Calculated properties

At the GFN1-xTB (tight binding) level, an Al substitutional on Si (site 4 of 4) in SnSi₄C₃Ge₂ [Cm] (1 out of 12) shows a density of states within about 0.4 eV of the Fermi level of 0.139 states/eV per atom.
According to PBE+D3(BJ), Cd substituting for Cu in Ca2CuGe [Amm2] (25% Cd) has a density of states within about 0.4 eV of the Fermi level of 0.628 states/eV per atom.
According to r²SCAN, Pt [Fm-3m] has a density of states within about 0.4 eV of the Fermi level of 1.482 states/eV per atom.
According to GFN1-xTB (tight binding), NbMoS₂Se₂ [P6̄m2] has a density of states within about 0.4 eV of the Fermi level of 0.529 states/eV per atom.
At the PBEsol level, a Ga substitutional on Pb in PbNbO₃ [Pm3̄m] (1 out of 8) shows a density of states within about 0.4 eV of the Fermi level of 0.352 states/eV per atom.
According to r²SCAN, a F substitutional on B (site 2 of 2) in ThCr₂B₆ [Immm] (5.56% F-doped) has a density of states within about 0.4 eV of the Fermi level of 0.430 states/eV per atom.
At the AM05 level, Al₂Ni [P3̄m1] shows a density of states within about 0.4 eV of the Fermi level of 0.441 states/eV per atom.
According to PBE, a neutral missing Pt atom in OsPtO₄ [Cmmm] (simulation box of 24 atoms) has a density of states within about 0.4 eV of the Fermi level of 0.469 states/eV per atom.
According to PBE+D3, BiSb3 [Fm-3m] (remark: doubtful) has a density of states within about 0.4 eV of the Fermi level of 0.623 states/eV per atom.
At the r²SCAN level, a Ta substitutional on Zr (site 1 of 2) in Hf₂Zr₃CN₄ [R3̄m] (11.1% Ta-doped) shows a density of states within about 0.4 eV of the Fermi level of 0.296 states/eV per atom.
According to PBEsol, a neutral Zr-on-Pb antisite in Hf2ZrMoPb2 [C2/m] (36-atom cell) has a density of states within about 0.4 eV of the Fermi level of 0.688 states/eV per atom.
At the r²SCAN level, a neutral missing Ge atom (site 1 of 2) in GeSi₂C₂Sn [P3m1] (simulation box of 48 atoms) shows a density of states within about 0.4 eV of the Fermi level of 0.089 states/eV per atom.
According to r²SCAN, WMoS4 [Cmmm] has a density of states within about 0.4 eV of the Fermi level of 0.579 states/eV per atom.
At the LDA level, HfVS4 [P-3m1] shows a density of states within about 0.4 eV of the Fermi level of 0.437 states/eV per atom, a spin polarisation near the Fermi level of 61.18 % and a largest spin moment on one atom of 1.051 μB.
According to PBE+D3(BJ), In substituting for W in NbWS4 [P-3m1] (16.7% In) (remark: doubtful) has a density of states within about 0.4 eV of the Fermi level of 0.451 states/eV per atom.
According to PBEsol, Co₃GeSnS₂ [R3̄m] has a density of states within about 0.4 eV of the Fermi level of 0.572 states/eV per atom, a spin polarisation near the Fermi level of 7.07 % and a largest spin moment on one atom of 0.168 μB.